Calculated properties

LDA (VWN) run on Ag (Fm-3m), (001) surface, 10.1 Å film finished: near-Fermi-level density of states (DOS, window half-width ≈ 0.2 eV) = 0.257 states/eV per atom
PBE run on WMo (Imma), (001) surface, 18.0 Å film finished: work function φ = 4.68 eV
r2SCAN run on LiBiI4 (Imma, no. 74) finished: mass density = 5.109 g/cm3, nearest-neighbor distance averaged over all atoms = 3.045 Å, a-axis length = 8.630 Å, lattice constant b = 8.847 Å, length of lattice vector c = 12.32 Å, mean Li–neighbor distance (6 nearest neighbors) = 3.033 Å
PBE run on ordered Ge0.25Si0.75O2 (P2/m, no. 10), neutral Ge on the Si site (Ge_Si) (site 2 of 2), 72-atom host supercell finished: average outward movement of the atoms coordinating the defect site = 0.077 Å, maximum displacement of a host atom from its unrelaxed position = 0.086 Å
PBE run on A-type La2O3, (001)-oriented surface, thickness t = 18.1 Å (remark: doubtful: it includes the strain energy of another functional's geometry) finished: surface energy σ = 0.59 J m⁻²
revPBE+D3(BJ) run on InBAs2 (R3m, no. 160), (11-20)-oriented surface, thickness t = 5.7 Å finished: computed lowest direct band-gap energy E_dir = 0.461 eV
PBEsol run on PbS2 (I4/mcm), (100) surface, 12.1 Å film finished: electron affinity χ = 4.39 eV
vdW-DF-cx run on Sc3Al2InN6 (Cm, no. 8) (remark: doubtful: it includes the strain energy of another functional's geometry) finished: heat of formation = -1.61 eV/atom
r2SCAN run on Mg2Bi (Amm2, no. 38), (010)-oriented surface, thickness t = 7.1 Å finished: near-Fermi-level density of states (DOS, window half-width ≈ 0.2 eV) = 0.420 states/eV per atom
rev-vdW-DF2 run on trigonal SbI3, Zn substituting for Sb (Zn_Sb), 1 of 8 replaced finished: ΔE_sub = 0.47 eV
r2SCAN run on wurtzite SnC, Sb substituting for Sn (Sb_Sn), 1 of 18 replaced (remark: doubtful: it includes the strain energy of another functional's geometry) finished: ΔE_sub = 1.97 eV
PBEsol run on In2AlN3 (Imm2, no. 44), (010)-oriented surface, thickness t = 15.2 Å finished: nearest-neighbor distance averaged over all atoms = 1.972 Å, slab thickness between the outermost nuclei = 13.37 Å, shortest interatomic distance = 1.876 Å